Simulation summary

Si2N2O in the amorphous state, reaction Si-N + NH3 → Si-NH2 + H-N of one molecule with one Si-N bond, at one 1.79 Å bond picked for a low transition state, with the attacked Si bonded to 4 N, and the leaving N to 3 Si at angles of 93° and 156° to the bond; rev-vdW-DF2 on r²SCAN+rVV10 geometries (remark: barely checked against measurements; a learned potential made the glass; probably about 0.2 eV too low, to judge by coupled cluster on molecules); energy of the transition state with respect to the separated reactants (free molecule and glass): 0.29 eV; reaction barrier measured from the molecule's most stable state beside the bond: 0.55 eV